LAK on r2SCAN geometries predicts that an O atom (bonded to 1 In, 1 Ga and 1 Zn; 3.55 Å from the defect) at interstitial H (charge +1; as a hydroxyl; nearest metals Ga at 2.5 Å, Ga at 2.5 Å, In at 2.8 Å, In at 2.8 Å and Ga at 3.2 Å) in InGaZnO4 in the amorphous state (remark: such values missed their lab check; a learned potential made the glass; includes a lasting rearrangement of the glass) has a quadrupole coupling C_Q of ¹⁷O of 5.62 MHz.